DFT (PBEsol) run on CsLi3Ta4S12 (Im-3) finished: lowest optical phonon frequency at Γ (imaginary shown as negative) = -152.3 cm-1, threshold energy for strong absorption (10 per micrometer) = 0.235 eV, reflectivity at 589 nm = 47.21 %, index of refraction at 589 nm = 3.704, extinction coefficient at 589 nm = 2.437, index of refraction at 193 nm = 2.083
HSE06 hybrid DFT run on Ti2RuGe2 (P4/mbm) finished: volume = 15 Å3/atom
HSE06 hybrid DFT run on Sn2GeSeTe2 (P3m1) finished: formation energy from the elements = -0.2 eV per atom
DFT-LDA run on BaSrScNbO6 (R3) finished: theoretical minimum direct energy gap = 2.847 eV
PET-MAD-S 1.6 (machine-learned potential) run on ordered Hf0.5Ti1.5Sn (P-3m1), P-3m1 ordered phase, 43% dissimilar pairs finished: formation energy from the elements = -0.3 eV per atom
DFT (PBEsol) run on Cu2ZnPbSe3Te (Cm) finished: formation energy from the elements = -0.2 eV per atom
HSE06+D3(BJ) run on BaP2O4H4 (Ccce), uniaxial strain ∥ [001]: +0.5% finished: effective mass of electrons = 0.71 m_0
SevenNet-l3i5 (machine-learned potential) run on CsRb3Cd4O2Te4 (P1) finished: formation energy from the elements = -0.9 eV per atom
TPSS run on K2HgTiSe4 (I-42m) finished: effective mass of electrons = 2.04 m_0
rev-vdW-DF2 run on NbIrSi (Pnma) finished: DOS near E_F (about ±0.4 eV) = 0.395 states/eV per atom
HSE06 hybrid DFT run on scheelite-type yttrium orthovanadate (I4_1/a), uniaxial strain ∥ [001]: -3% finished: theoretical VBM–CBM gap = 4.5 eV; vs experimental value: unstrained YVO4 (I41/amd): optical gap = 4.0 eV (absorption edge, approximate)
r2SCAN meta-GGA run on molybdenum iron boride (P4/mbm), ε_biax = +2.4% in the (110) plane, all other strains zero finished: average nearest-neighbor distance ⟨d_NN⟩ = 2.151 Å, min. Mo–1NN distance = 2.356 Å, maximum distance from Mo to its first-shell neighbors = 2.386 Å